α-cristobalite SiO$_{2}$(101) surface with 4.9 single silanol groups per nm², C atom (in C2H4Ga; bonded to 2 H, C and Ga; one of 2 alike) of the adsorbed product of the step O-GaEt2* → O-Ga(CH2CH2)* + C2H6 (earlier: GaEt3 binds at O-H and loses Et as C2H6), 0.61 nm⁻² coverage / r2SCAN on r2SCAN+rVV10 geometries (remark: the product may have lower forms) / C Bader charge (ground state) -0.49 e / Q$_{Bader}$ of C (final state, incl. core-hole charge) -1.16 e / increase in the adsorbate's Bader electron population with the core hole (an overestimate of the charge transfer) 0.18 / spread of the C 1s initial-state shifts across like atoms (highest minus lowest) 0.14 eV
clean Co(0001) surface, C atom (bonded to H and 2 C, and to 2 Co of the surface) of intact adsorbed MgCp2, 1.19 nm⁻² coverage / r2SCAN on r2SCAN+rVV10 geometries (remark: partly dissociated, with a bond stretched by over 18%; at best metastable, as a reacted form is lower) / C Bader charge (ground state) -0.30 e / Q$_{Bader}$ of C (final state, incl. core-hole charge) -1.22 e / increase in the adsorbate's Bader electron population with the core hole (an overestimate of the charge transfer) 0.70
β-Si3N4(0001) with 6.0 NH2 and 6.0 NH per nm², C atom (in a molecule with no bond to the surface; bonded to 3 H and C; one of 12 alike) of intact adsorbed Hf(OtBu)4, coverage 0.67 per nm² / r2SCAN on r2SCAN+rVV10 geometries / C Bader charge (ground state) -0.01 e / Q$_{Bader}$ of C (final state, incl. core-hole charge) -1.10 e / increase in the adsorbate's Bader electron population with the core hole (an overestimate of the charge transfer) 0.05 / spread of the C 1s initial-state shifts across like atoms (highest minus lowest) 0.59 eV
hydroxylated α-Al$_{2}$O$_{3}$(0001) (15.3 bridging OH/nm²), C atom (in a molecule with no bond to the surface; bonded to 3 H and Al; one of 3 alike) of intact adsorbed Al2Me6, 0.73 nm⁻² coverage / r2SCAN on r2SCAN+rVV10 geometries (remark: partly dissociated, with a bond stretched by over 18%) / C Bader charge (ground state) -0.68 e / Q$_{Bader}$ of C (final state, incl. core-hole charge) -1.34 e / increase in the adsorbate's Bader electron population with the core hole (an overestimate of the charge transfer) 0.07 / spread of the C 1s initial-state shifts across like atoms (highest minus lowest) 0.39 eV